[rev-vdW-DF2] Y2Co3Ge [R-3m, No. 166], Sc_Y defect, 1/8 substitution (remark: doubtful: it includes the strain energy of another functional's geometry): substitutional energy = -0.3 eV
[DFT (PBEsol)] RuO2 [P4_2/mnm, No. 136], C_O defect, 1/16 substitution: substitutional energy = 4.0 eV
[DFT-LDA] W2MoVS8 [Imm2, No. 44], P_S defect (site 3 of 4), 1/16 substitution (remark: doubtful: it includes the strain energy of another functional's geometry): substitutional energy = 2.0 eV
[r²SCAN+rVV10] Ir2AgZn9 [P4/mmm], Ni substituting for Zn (site 1 of 4), 1 in 36 (remark: doubtful: it includes the strain energy of another functional's geometry): substitutional energy = -0.2 eV
[OFR2] V2MoCr [Fm-3m, No. 225], Hf_Mo defect, 1/8 substitution (remark: doubtful: it includes the strain energy of another functional's geometry): substitutional energy = 1.3 eV
[DFT (PBEsol)] Li2Nb2Se3S [P3m1], W substituting for Nb (next to 3 S and 3 Se), 1 in 8: substitutional energy = 2.7 eV
[DFT (r2SCAN)] La2RhSe [R-3m], Cl substituting for Se, 1 in 7: substitutional energy = 0.0 eV
[DFT (PBEsol)] D019 Mn3Ge, Na_Mn defect, 1/18 substitution: substitutional energy = 3.0 eV
[DFT (PBEsol)] Ba3ScZr2O9 [P-3m1], Ca substituting for Ba (site 2 of 2), 1 in 6: substitutional energy = 0.6 eV
[rev-vdW-DF2] Sr2CuO2Cl2 [I4/mmm, No. 139], I_Cl defect, 1/10 substitution (remark: doubtful: it includes the strain energy of another functional's geometry): substitutional energy = 1.6 eV
[DFT (r2SCAN)] L12 PdCu3, Nb_Pd defect, 1/8 substitution: substitutional energy = 1.5 eV
[DFT (r2SCAN)] HfPd6Ag [P4/mmm, No. 123], Au_Pd defect (next to 4 Ag and 8 Pd), 1/24 substitution: substitutional energy = -0.3 eV
[DFT (r2SCAN)] BaLa2ZnO5 [I4/mcm, No. 140], Cd_Zn defect, 1/4 substitution: substitutional energy = 1.6 eV
[hybrid DFT (HSE06)] RbCaH2F [P4/mmm, No. 123], Sb_Ca defect, 1/6 substitution (remark: doubtful: it includes the strain energy of another functional's geometry): substitutional energy = 4.9 eV
[r²SCAN+D3(BJ)-ATM] SrCuO2 [Cmcm], Rb substituting for Sr, 1 in 8: substitutional energy = 3.5 eV
[DFT (PBEsol)] Hf2GeSb [P63/mmc], Bi substituting for Ge, 1 in 8: substitutional energy = 1.5 eV